{"formula": "NbTe3", "case": "substitutional Zr impurity at the Nb site (ZrNb) in a sheet, sublattice concentration 1/8", "xc": "MS-B86bl", "remark": "doubtful: it includes the strain energy of another functional's geometry", "energy of substitution [eV]": -1.05}
{"formula": "HfCaLi2F8", "sg": "I-4", "case": "neutral vacancy on the F sublattice (VF) (next to 1 Li), periodic cell with 24 atoms", "xc": "HSE06 hybrid DFT", "maximum change in position of a host atom [Å]": 0.098}
{"formula": "MnRh2Al", "sg": "Fm-3m", "case": "(110) surface, 8.4 Å film", "xc": "r2SCAN meta-GGA", "density of states N(E) averaged over approximately E_F ± 0.2 eV [states/eV per atom]": 0.572, "spin polarization near E_F [%]": 26.37, "maximum local spin moment [μ_B]": 4.211}
{"formula": "In2IrBa", "sg": "R3m", "case": "(11-20) face, 9.3 Å thick", "xc": "r2SCAN meta-GGA", "computed bandgap [eV]": 0.00}
{"formula": "Sn4Ni2Pd", "sg": "R-3m", "case": "(0001) face, 8.9 Å thick", "xc": "HSE06 hybrid DFT", "remark": "doubtful: it includes the strain energy of another functional's geometry", "surface energy [J/m²]": 0.96}
{"formula": "Ti2N", "sg": "P-3m1", "xc": "DFT (PBEsol)", "density of states N(E) averaged over approximately E_F ± 0.4 eV [states/eV per atom]": 0.817}
{"formula": "MoTiHf4Si4", "sg": "P4/m", "xc": "SCAN", "remark": "doubtful: it includes the strain energy of another functional's geometry", "formation energy [eV per atom]": -0.79}
{"formula": "W3Si4", "sg": "I4/mmm", "case": "(100) face, 4.8 Å thick", "xc": "HSE06 hybrid DFT", "workfunction [eV]": 4.67}
{"formula": "ordered In0.1Ga0.1Al0.8As0.4Sb0.6", "sg": "Pm", "xc": "r2SCAN meta-GGA", "photon energy at which the absorption coefficient reaches 10 μm⁻¹ [eV]": 2.353, "589 nm reflectivity [%]": 34.69, "n at 589 nm": 3.848, "extinction coefficient at 589 nm": 0.249, "n at 193 nm": 0.990, "extinction coefficient at 193 nm": 2.436}
{"formula": "Al3Sc2La", "sg": "P4/mmm", "case": "(110) face, 12.2 Å thick", "xc": "r2SCAN meta-GGA", "density of states N(E) averaged over approximately E_F ± 0.2 eV [states/eV per atom]": 0.526}
{"formula": "UB2", "sg": "P6/mmm", "case": "Nb substituting for U, 1 in 12", "xc": "PBEsol+SOC", "density of states N(E) averaged over approximately E_F ± 0.4 eV [states/eV per atom]": 0.977}
{"formula": "WAl12", "sg": "Im-3", "case": "Sb substituting for W, 1 in 4", "xc": "DFT (PBEsol)", "remark": "doubtful", "energy of substitution [eV]": 3.02}